DFT (r2SCAN) run on MgPd2 in Pnma finished: C11 = 221 GPa, C12 = 104 GPa, C13 = 58.0 GPa, C22 = 172 GPa, C23 = 123 GPa, C33 = 191 GPa
DFT (r2SCAN) run on monoclinic Zr3Mn8Al in Cm finished: C46 = -8.2 GPa
DFT (r2SCAN) run on monoclinic Cu3AsSe2S2 in C2 finished: C44 = 40.8 GPa, C55 = 27.7 GPa, C66 = 43.5 GPa, C15 = -11.1 GPa, C25 = 1.6 GPa, C35 = 11.3 GPa
DFT (r2SCAN) run on trigonal CoIrSb2 in P-3m1 finished: C11 = 183 GPa, C12 = 74.9 GPa, C13 = 78.7 GPa, C33 = 263 GPa, C44 = 88.1 GPa, C14 = 12.1 GPa
r2SCAN+rVV10 run on orthorhombic Sr3Rh in Cmcm finished: C44 = 8.9 GPa, C55 = 14.3 GPa, C66 = 14.2 GPa
DFT (r2SCAN) run on hexagonal Cu2U3Se7 in P6_3 finished: C11 = 130 GPa, C12 = 37.7 GPa, C13 = 46.2 GPa, C33 = 96.3 GPa, C44 = 34.5 GPa
r2SCAN+rVV10 run on AgV4S8 in Pm finished: C44 = 13.6 GPa, C55 = 9.9 GPa, C66 = 61.1 GPa, C15 = 2.6 GPa, C25 = -3.0 GPa, C35 = 0.4 GPa
DFT (r2SCAN) run on tetragonal ordered AlAs0.5P0.5 in I-42d finished: C11 = 127 GPa, C12 = 61.0 GPa, C13 = 61.2 GPa, C33 = 127 GPa, C44 = 62.4 GPa, C66 = 62.3 GPa
r2SCAN+U run on NiScF6 in R-3 finished: C11 = 60.2 GPa, C12 = -22.5 GPa, C13 = 23.5 GPa, C33 = 94.8 GPa, C44 = 54.1 GPa, C14 = -26.4 GPa
DFT (r2SCAN) run on monoclinic La8MgAg2 in C2/m finished: C44 = 17.5 GPa, C55 = 10.5 GPa, C66 = 15.1 GPa, C15 = -3.7 GPa, C25 = 3.2 GPa, C35 = -5.3 GPa
DFT (r2SCAN) run on orthorhombic Ca2LaGe4 in Immm finished: C11 = 121 GPa, C12 = 38.7 GPa, C13 = 25.5 GPa, C22 = 107 GPa, C23 = 30.9 GPa, C33 = 104 GPa
r2SCAN+rVV10 run on monoclinic AuPS2 in Pm finished: C46 = -1.8 GPa
DFT (r2SCAN) run on cubic TiTaNb2 in F-43m finished: C11 = 202 GPa, C12 = 130 GPa, C44 = 25.9 GPa
DFT (r2SCAN) run on monoclinic Y6PN2S3 in C2/m finished: C46 = -9.5 GPa
DFT (r2SCAN) run on tetragonal AgCuHgSnS4 in I-4 finished: C16 = -0.6 GPa
DFT (r2SCAN) run on orthorhombic Sc6Zn5Ge in Cmmm finished: C11 = 166 GPa, C12 = 24.9 GPa, C13 = 68.6 GPa, C22 = 159 GPa, C23 = 62.8 GPa, C33 = 123 GPa